Calculated properties

Calculations on Co$_{2}$MgV [Fm$\bar{3}$m, cubic] with DFT (r2SCAN) yield a maximum local moment m$_{max}$ of 1.34 μ_B, a μ_0M_s of 0.00 T and an absolute DOS spin polarization at E$_{F}$ of 0.0 %.

Calculations on EuRhSi [I41md] with DFT (r2SCAN) yield an incompressibility of 94 GPa.

Calculations on F$_{6}$MnRh [P$\bar{1}$, triclinic] with r2SCAN+U yield a V/N of 12.0 Å^3/atom.

With DFT (PBE), we obtain for GdPtSb [P$\bar{6}$2m, hexagonal] a mass density of 11.39 g cm⁻³, a decomposition energy (negative if stable) of 151 meV per atom, a cohesive energy per atom of 5.00 eV per atom and a total DOS at the Fermi energy of 0.54 per eV per atom.

Calculations on Ba$_{2}$Cu$_{3}$EuMg$_{3}$ [Amm2, orthorhombic] with DFT (PBE) yield a computed bandgap of 0.00 eV.

Calculations on CrFeMn$_{6}$Ti$_{4}$ [R$\bar{3}$m, rhombohedral] with DFT (r2SCAN) yield a V/N of 13.9 Å^3/atom.

With r2SCAN+U+rVV10, we obtain for H$_{3}$MnO$_{3}$ [Cc, monoclinic] a computed direct band gap of 0.49 eV.

Calculations on GeMn$_{2}$Ti [Fm$\bar{3}$m, cubic] with DFT (r2SCAN) yield a heat of formation of -0.28 eV per atom.

With DFT (PBE), we obtain for I$_{2}$Li$_{4}$Te [P$\bar{4}$2m, tetragonal] a computed direct band gap of 2.55 eV.

Calculations on In$_{3}$Se$_{8}$Tl$_{5}$ [P$\bar{4}$2m, tetragonal] with hybrid DFT (HSE06) yield a computed bandgap of 0.94 eV.

Calculations on Ba$_{2}$O$_{4}$V [I4/mmm, tetragonal] (transition: Néel) with r2SCAN linear response, mean field yield a mean-field T_N from linear-response exchange constants of 207 K.

With DFT (r2SCAN), we obtain for CaLu4Au5 [Cmcm] a shear modulus of 26 GPa and a modulus of elasticity of 72 GPa.

With r2SCAN+rVV10, we obtain for CrF$_{6}$V [R$\bar{3}$, rhombohedral] a maximum local moment m$_{max}$ of 2.43 μ_B and a μ_0M_s of 0.63 T.

With an optimally tuned hybrid with spin-orbit coupling, we obtain for Cs$_{2}$F$_{6}$LiY [Fm$\bar{3}$m, cubic] a computed bandgap of 12.28 eV.

With r2SCAN+rVV10, we obtain for Cs2CeCl6 [Fm-3m] a heat of formation of -2.42 eV per atom. In the lab, Cs2CeCl6 (phase not stated) shows a formation enthalpy of -1974.1 kJ/mol (298 K).

Calculations on BaGe$_{2}$Os$_{2}$ [I4/mmm, tetragonal] with r2SCAN+rVV10 yield a mass density of 10.72 g cm⁻³, a decomposition energy (negative if stable) of 182 meV per atom, a cohesive energy per atom of 5.71 eV per atom and a total DOS at the Fermi energy of 0.52 per eV per atom.

Calculations on Li$_{3}$Pt$_{2}$Sb$_{2}$ [P$\bar{4}$m2, tetragonal] (treated as non-magnetic) with DFT (r2SCAN) yield a V/N of 17.2 Å^3/atom.

With hybrid DFT (HSE06), we obtain for H$_{10}$P$_{4}$Si$_{5}$ [P1, triclinic] a computed direct band gap of 4.30 eV.

Calculations on CoNiSi$_{2}$W$_{2}$ [Amm2, orthorhombic] with DFT (r2SCAN) yield an incompressibility of 297 GPa.

With DFT (r2SCAN), we obtain for GaRb$_{2}$Te$_{4}$Tl [C2/c, monoclinic] a heat of formation of -0.77 eV per atom.

Calculations on Rb4ScCr2F12 [Cm] with r2SCAN+U yield a spin polarisation of the current along its most favourable direction of 0.0 %, a maximal altermagnetic spin-splitting energy of 0.00 eV and an avg. altermagnetic splitting ΔE$_{avg}$ of 0.000 eV.

Calculations on AlAsZr$_{4}$ [P4/mcc, tetragonal] with DFT (r2SCAN) yield a V/N of 20.3 Å^3/atom.

Calculations on TiCl2F [P42/mmc] with a study of an altermagnet's splitting in HSE06 (with r2SCAN+rVV10's k-mesh correction) yield an average altermagnetic splitting ⟨ΔE⟩ from HSE06 of 0.102 eV.

With DFT (PBE), we obtain for Bi$_{2}$Li$_{4}$Sr [R$\bar{3}$m, rhombohedral] a heat of formation of -0.68 eV per atom.

With DFT (PBE), we obtain for BaZnO2 [P3121] a computed direct band gap of 2.38 eV.

Calculations on Br$_{2}$Cs$_{2}$I$_{2}$Mg [Pnma, orthorhombic] with r2SCAN+rVV10 yield a mass density of 3.95 g cm⁻³, a decomposition energy (negative if stable) of 28 meV per atom and a cohesive energy per atom of 3.07 eV per atom.

Calculations on AsCs$_{2}$K [P6$_{3}$/mmc, hexagonal] with DD-RSH-CAM with spin-orbit coupling yield a computed lowest direct band-to-band transition energy minus band gap in DD-RSH-CAM of 0.13 eV.

With DFT (PBE), we obtain for BaK$_{2}$O$_{6}$Os [Pc, monoclinic] a mass density of 4.94 g cm⁻³ and a cohesive energy per atom of 4.76 eV per atom.

Calculations on ScCu2C2 [P-3m1] with DFT (r2SCAN) yield a V/N of 10.8 Å^3/atom.

With a learned potential, quasi-harmonic to first order, on a structure that the potential relaxed and DFT didn't, we obtain for Mg2Ti2NbN5 [I41/a] a MLIP-predicted c-axis CTE at 300 K of 9.6 10⁻⁶/K.

With r2SCAN+D4, we obtain for Cl$_{6}$H$_{4}$N$_{2}$Si$_{3}$ [P1, triclinic] a V/N of 21.3 Å^3/atom.

Calculations on CrCs$_{2}$F$_{6}$Mg [P4/mmm, tetragonal] with r2SCAN+U yield a magnetic moment per atom of 0.00 μB/atom.